First-principles data

Crystal, Space group, Case, Theory, Remark, Result
non-crystalline Ga-Zn oxide of metal composition Ga:Zn = 1:1, -, "O atom (bonded to 2 Ga and 2 Zn; 2.48 Å from the defect) at an O vacancy (charge 0; the missing O was bonded to 1 Ga and 2 Zn; nearest metals Ga at 1.5 Å, Zn at 1.8 Å, Zn at 2.1 Å, Ga at 2.8 Å and Ga at 3.3 Å)", DFT-r2SCAN, not checked against measurements; a learned potential made the glass; with the core hole its sign may differ, "O 1s BE shift (initial state only) vs. mean O BE of the defect-free film -0.07 eV; ΔE_B(O 1s, initial state) with respect to the same site in the defect-free cell 0.30 eV"
tetragonal Ta₄N₅, "I4/m, tetragonal", interstitial La (Laᵢ), optB86b-vdW on r2SCAN geometries, not checked against measurements; it pushes an atom of Ta off its site, La defect formation energy (reference: elemental bulk La) 2.38 eV
zinc-blende GaP, F-43m, Er on Ga's site, DFT-HSE06, -, only thermodynamically stable charge state 0.00 e
CH₃CH₂OH* → CH₃CHOH* + H* step on the (0001) facet of Ru precovered with 1.3 hfac per nm², -, "1.59 nm² cell, hfac: hexafluoroacetylacetonate", harmonic transition-state theory on optB88-vdW//rev-vdW-DF2, the same calculation in rev-vdW-DF2 missed its lab check on clean surfaces' barriers; any barrier to entering the layer is left out, "log10 of the reactive sticking coefficient at 300 °C, neglecting site blocking by the layer -0.2"